First-principles data

Task: estimate the r2SCAN on r2SCAN+rVV10 geometries result for reacted ZnMe2 (split into CH3Zn (on Rh) and CH3 (on Rh)) on bare Rh(111) (coverage 1.01 per nm²) (remark: other products may be lower).
Answer: work function with the adsorbate 4.86 eV

Q: What does r2SCAN on r2SCAN+rVV10 geometries give for intact adsorbed Mo(C6H6)2 on bare Mo(110) (coverage 0.89 per nm²) (remark: partly dissociated, with a bond stretched by over 18%; at best metastable, as a reacted form is lower)?
A: The work function with the adsorbate is 3.12 eV.

Task: estimate the r2SCAN on r2SCAN+rVV10 geometries result for intact adsorbed N2O on Ru(0001) surface with a 1/4 ML p(2×2) oxygen adlayer in hcp hollow sites (adsorbed at an areal density of 0.99/nm²) (remark: at best metastable, as a reacted form is lower).
Answer: work function with the adsorbate 5.05 eV

Q: What does r2SCAN on r2SCAN+rVV10 geometries give for reacted Al2Cl6 (split into Al2Cl5 (on Cu) and Cl (on Cu)) on Cu(111) (clean surface) (adsorbed at an areal density of 1.14/nm²) (remark: other products may be lower)?
A: The work function with the adsorbate is 5.23 eV.

Task: estimate the r2SCAN on r2SCAN+rVV10 geometries result for reacted SiH3(NiPr2) (split into C6H16NSi (on N and Ta) and H (on Ta)) on clean (100) facet of the cubic polymorph of TaN (distorted structure) (adsorbed at an areal density of 0.65/nm²) (remark: the thin slab distorts; the surface is metastable, as it has a lower form; other products may be lower).
Answer: work function with the adsorbate 3.10 eV

Q: What does r2SCAN on r2SCAN+rVV10 geometries give for reacted SiH2I2 (split into SiH (on Ru), H (on Ru), I (on Ru) and I (on Al and Ru)) on bare RuAl(110) (coverage 1.00 per nm²) (remark: other products may be lower)?
A: The work function with the adsorbate is 4.58 eV.

Task: estimate the r2SCAN on r2SCAN+rVV10 geometries result for intact adsorbed Ti(NMe2)4 on (111) surface of iridium with 25% of its fcc hollows occupied by oxygen in a 2×2 superstructure (adsorbed at an areal density of 0.98/nm²) (remark: partly dissociated, with a bond stretched by over 18%).
Answer: work function with the adsorbate 3.95 eV

Q: What does r2SCAN on r2SCAN+rVV10 geometries give for intact adsorbed acetone on bare TiN(100) (coverage 0.86 per nm²)?
A: The work function with the adsorbate is 3.29 eV.

Task: estimate the r2SCAN on r2SCAN+rVV10 geometries result for intact adsorbed AlMe2(OiPr) on bare NiAl(110) (coverage 1.08 per nm²).
Answer: work function with the adsorbate 4.42 eV

Q: What does r2SCAN on r2SCAN+rVV10 geometries give for reacted MeSH (split into CH3S (on W) and H (on W)) on W(110) (clean surface) (adsorbed at an areal density of 0.88/nm²) (remark: other products may be lower)?
A: The work function with the adsorbate is 4.15 eV.

Task: estimate the r2SCAN on r2SCAN+rVV10 geometries result for intact adsorbed ZrCl4 on bare (010) surface of NiSi (space group Pnma, b < a and b < c) (adsorbed at an areal density of 0.89/nm²) (remark: the thin slab distorts; the surface is metastable, as it has a lower form; a bond of the surface opens).
Answer: work function with the adsorbate 5.00 eV